r2SCAN meta-GGA run on YNiSi₂ (Cmcm) finished: elastic constant (C11) = 200 GPa, elastic constant (C12) = 93.9 GPa, elastic constant (C13) = 67.3 GPa, elastic constant (C22) = 212 GPa, elastic constant (C23) = 110 GPa, elastic constant (C33) = 232 GPa
r2SCAN+rVV10 run on SiSeS (P2₁/c) finished: elastic constant (C44) = 19.9 GPa, elastic constant (C55) = 11.1 GPa, elastic constant (C66) = 9.8 GPa, elastic constant (C15) = 3.0 GPa, elastic constant (C25) = -6.1 GPa, elastic constant (C35) = -11.5 GPa
r2SCAN meta-GGA run on MgZr₂N₃ (Pnma) finished: elastic constant (C11) = 451 GPa, elastic constant (C12) = 114 GPa, elastic constant (C13) = 116 GPa, elastic constant (C22) = 471 GPa, elastic constant (C23) = 117 GPa, elastic constant (C33) = 455 GPa
r2SCAN meta-GGA run on MgRh₃In₂ (P4/mmm) finished: elastic constant (C11) = 239 GPa, elastic constant (C12) = 115 GPa, elastic constant (C13) = 112 GPa, elastic constant (C33) = 242 GPa, elastic constant (C44) = 90.3 GPa, elastic constant (C66) = 94.0 GPa
r2SCAN+rVV10 run on C6H5AsN2S2 (P-1) finished: elastic constant (C45) = -1.3 GPa, elastic constant (C46) = 0.5 GPa, elastic constant (C56) = -2.6 GPa
r2SCAN meta-GGA run on CaMg11Ag (C2/m) finished: elastic constant (C11) = 78.4 GPa, elastic constant (C12) = 20.1 GPa, elastic constant (C13) = 20.1 GPa, elastic constant (C22) = 70.3 GPa, elastic constant (C23) = 31.0 GPa, elastic constant (C33) = 68.2 GPa
r2SCAN meta-GGA run on LaIrAl₄ (Cmcm) finished: elastic constant (C44) = 53.9 GPa, elastic constant (C55) = 75.7 GPa, elastic constant (C66) = 56.7 GPa
r2SCAN+rVV10 run on SnTe (Pnma) finished: elastic constant (C44) = 34.6 GPa, elastic constant (C55) = 15.1 GPa, elastic constant (C66) = 9.3 GPa
r2SCAN meta-GGA run on HfGeO₄ (I4₁/amd) finished: elastic constant (C11) = 394 GPa, elastic constant (C12) = 84.1 GPa, elastic constant (C13) = 149 GPa, elastic constant (C33) = 466 GPa, elastic constant (C44) = 95.7 GPa, elastic constant (C66) = 42.8 GPa
r2SCAN+rVV10 run on HgCdTe2 (Pmn21) finished: elastic constant (C44) = 10.8 GPa, elastic constant (C55) = 10.9 GPa, elastic constant (C66) = 11.6 GPa
r2SCAN meta-GGA run on Ba2Ca(HPO4)2(H2PO4)2 (P21/c) finished: elastic constant (C44) = 29.4 GPa, elastic constant (C55) = 30.7 GPa, elastic constant (C66) = 30.5 GPa, elastic constant (C15) = -5.3 GPa, elastic constant (C25) = -3.7 GPa, elastic constant (C35) = 0.1 GPa
r2SCAN+U run on V2O3 (P1) finished: elastic constant (C45) = 2.3 GPa, elastic constant (C46) = -0.6 GPa, elastic constant (C56) = 2.7 GPa